At the r²SCAN level, Nb3Tc deposited on amorphous HfO2 (remark: a learned potential made the glass) shows a work function of the separated electrode of 3.87 eV and a rigid work of separation of 3.12 J/m². At the r2SCAN+rVV10 level, a body-centered cubic Na(110)/A15 Nb3Au(110) junction shows an ideal work of separation of 1.48 J/m², a shortest distance across the interface of 3.17 Å and a work function difference (Na minus Nb3Au) of -1.30 eV. At the r2SCAN+rVV10 level, a monoclinic HfSe3(001)/orthorhombic Al4CO4(110) junction shows an ideal work of separation of 0.255 J/m², a shortest distance across the interface of 2.79 Å and an interface dipole Δ of -0.650 eV. According to r2SCAN+rVV10, Fm-3m Au(111) on Fm-3m BaF2(110), fit 3 has a shortest distance across the interface of 2.86 Å and an interface dipole Δ of 1.27 eV. At the r²SCAN level, a CaGe2/Ge(111) stack shows a γ_int of 0.136 J/m². At the r2SCAN+rVV10 with HSE06 band edges level, α-Tl(0001) on top of trigonal Hf2N2S(0001) (remark: this method failed a lab check: a barrier's change between two metals on one substrate) shows an electron Schottky barrier of -0.0926 eV and a hole Schottky barrier of 1.84 eV. According to r2SCAN+rVV10, F-43m LuNiSb(100) on Fd-3m Ge(100) has an ideal work of separation of 1.79 J/m², a shortest distance across the interface of 2.24 Å and an interface dipole Δ of -0.672 eV. According to r2SCAN+rVV10, a cubic Li2AgSb(100)/cubic InSb(100) junction, lattice match 2 has an ideal work of separation of 1.38 J/m², a shortest distance across the interface of 2.76 Å and an interface dipole Δ of -0.809 eV. According to r2SCAN+rVV10, an orthorhombic Ir2Si(100)/bcc Cr(110) junction has an ideal work of separation of 4.91 J/m², a shortest distance across the interface of 2.47 Å and a work function difference (Ir2Si minus Cr) of -0.153 eV. At the HSE06 + spin-orbit coupling level, In0.6875Al0.3125As/In0.5625Al0.4375As on In0.875Al0.125P(110) shows an Ec(In0.5625Al0.4375As) - Ec(In0.6875Al0.3125As) of 0.161 eV, an Ev(In0.6875Al0.3125As) - Ev(In0.5625Al0.4375As) of 0.132 eV, a calculated Eg(In0.6875Al0.3125As) of 1.04 eV and a calculated Eg(In0.5625Al0.4375As) of 1.33 eV. According to r2SCAN+rVV10, a body-centered cubic Nb(100)/trigonal BaMg2Sb2(10-11) junction, lattice match 3 has a shortest distance across the interface of 2.81 Å and an interface dipole Δ of 0.413 eV. According to r2SCAN+rVV10, P-3m1 Mg3Sb2(0001) on R-3c Al2O3(01-12), fit 3 has an ideal work of separation of 1.13 J/m², a shortest distance across the interface of 2.03 Å and an interface dipole Δ of 0.241 eV. According to r2SCAN+rVV10, a monoclinic Ni3Sn4(20-1)/low-BaSi2O5(100) junction has a shortest distance across the interface of 2.30 Å and an interface dipole Δ of 2.12 eV. At the r2SCAN+rVV10 with HSE06 band edges level, half-Heusler HoNiSb(110)/tetragonal CuInS2(110) (remark: 4f levels left out) shows an Ev(HoNiSb) - Ev(CuInS2) of 0.734 eV and an Ec(HoNiSb) - Ec(CuInS2) of -0.0403 eV. At the r2SCAN+rVV10 level, a body-centered cubic Mo(100)/cubic BaO(100) junction, lattice match 2 (remark: this method failed a lab check: work of separation) shows an ideal work of separation of 1.25 J/m². According to r2SCAN+rVV10, a cubic AuZn(110)/tetragonal La2O2Te(103) junction has a shortest distance across the interface of 2.03 Å and an interface dipole Δ of 1.63 eV. At the r2SCAN+rVV10 with HSE06 band edges level, Fm-3m Al(111) on Fm-3m Cs2PbCl6(111) (remark: this method failed a lab check: a barrier's change between two metals on one substrate) shows an electron Schottky barrier of -0.167 eV and a hole Schottky barrier of 2.59 eV. At the r2SCAN+rVV10 level, a hexagonal TaS2(0001)/hexagonal CdS(10-10) junction shows a shortest distance across the interface of 2.88 Å and an interface dipole Δ of -0.0410 eV. At the r2SCAN+rVV10 level, VC(001) with an Ag(111) overlayer shows an ideal work of separation of 1.67 J/m², a Wad (capped at 2γ_metal) of 1.67 J/m², a contact angle (CA) of 69.4 degrees and an interlayer distance at the interface of 2.40 Å. According to r2SCAN+rVV10 with HSE06 band edges, cubic MgAl2O4(111)/cubic ZnGa2O4(111), lattice match 3 has an Ev(MgAl2O4) - Ev(ZnGa2O4) of -0.358 eV and an Ec(MgAl2O4) - Ec(ZnGa2O4) of 2.49 eV. According to r2SCAN+rVV10, R-3m B13C2(01-15) on Fd-3m Si(110) has a shortest distance across the interface of 1.83 Å and an interface dipole Δ of 0.216 eV. According to r2SCAN with HSE06 band edges, an Yb3Si5/Ge(111) stack (remark: this method failed a lab check: a barrier's change between two nitrides or other such compounds on Si or Ge) has an electron Schottky barrier of 0.456 eV and a hole Schottky barrier of 0.197 eV. According to r2SCAN+rVV10 with HSE06 band edges, tetragonal Ag4SiO4(110)/rhombohedral Al2O3(01-12) has an Ev(Ag4SiO4) - Ev(Al2O3) of 1.42 eV and an Ec(Ag4SiO4) - Ec(Al2O3) of -4.98 eV. At the r2SCAN+rVV10 level, a tetragonal Nb3B2(100)/hexagonal BN(0001) junction shows a shortest distance across the interface of 2.42 Å and an interface dipole Δ of 1.09 eV.